First-principles data

compound, case, theory, remark, initial-state Ga 1s binding energy relative to the average for gallium in the defect-free film [eV], "Ga 1s binding energy shift without final-state effects, relative to the same atom in the absence of the defect [eV]"
low-density amorphous structure of InGaZnO4 at 5.53 grams per cubic centimetre, "Ga atom (bonded to 4 O; 3.86 Å from the defect) at an O vacancy holding two H (charge 0; as two H on metals; the missing O was bonded to 1 In, 1 Ga and 1 Zn; nearest metals Zn at 2.6 Å, In at 2.6 Å, Ga at 2.7 Å, Zn at 2.9 Å and Zn at 3.2 Å)", DFT-r2SCAN, not checked against measurements; a learned potential made the glass; with the core hole its sign may differ, 0.64, 0.50
amorphous Ga2O3, "Ga atom (bonded to 5 O; to 4 O without the defect; 2.41 Å from the defect) at interstitial H (charge +1; as a hydroxyl; nearest metals Ga at 2.4 Å, Ga at 2.5 Å, Ga at 2.8 Å, Ga at 3.3 Å and Ga at 3.3 Å)", DFT-r2SCAN, "not checked against measurements; a learned potential made the glass; includes a lasting rearrangement of the glass; without the cell's charged background, about 0.2 eV higher per unit of positive charge; with the core hole its sign may differ", -0.18, 0.18
amorphous In-Ga oxide (In:Ga = 1:1), "Ga atom (bonded to 5 O; 2.75 Å from the defect) at an O vacancy holding two H (charge +2; as one H on metal and a hydroxyl; the missing O was bonded to 1 In and 2 Ga; nearest metals Ga at 1.6 Å, In at 2.1 Å, Ga at 2.7 Å, Ga at 3.0 Å and In at 3.2 Å)", DFT-r2SCAN, "not checked against measurements; a learned potential made the glass; without the cell's charged background, about 0.2 eV higher per unit of positive charge; with the core hole its sign may differ", -0.15, 0.16